Calculated properties

An O atom (bonded to 3 In and 1 Ga; 3.63 Å from the defect) at interstitial H (charge -1; as a hydroxyl; nearest metals Ga at 2.4 Å, In at 2.5 Å, Zn at 2.6 Å, In at 2.6 Å and Ga at 3.5 Å) in amorphous InGaZnO₄ cooled from the melt at 3 K/ps was studied in HSE06 on r2SCAN geometries (remark: such values missed their lab check; a learned potential made the glass; metals trap two of the electrons, and in HSE06 such forms are almost never as stable as charge +1; includes a lasting rearrangement of the glass), where its NQCC C_Q for ¹⁷O equals 2.84 MHz.